DFT results

- a-In-Ga-O (cation ratio In:Ga = 1:5), O atom (bonded to 1 In and 3 Ga; to 3 Ga without the defect; 2.57 Å from the defect) at interstitial H (charge -1; as H on metal; nearest metals Ga at 1.7 Å, Ga at 1.8 Å, Ga at 2.7 Å, Ga at 3.2 Å and Ga at 3.2 Å): HSE06 on r2SCAN geometries (remark: such values missed their lab check; a learned potential made the glass; usually not the lowest form at this charge) ¹⁷O quadrupole coupling constant (C_Q) 2.06 MHz
- one Pt atom on free-standing pristine monolayer 1H-WSe2, at 2% biaxial tension: rev-vdW-DF2 on r2SCAN+rVV10 geometries (remark: the same calculation in r2SCAN+rVV10 missed its lab check) E_sheet + E_free atom − E_sheet+atom at the most stable site 2.84 eV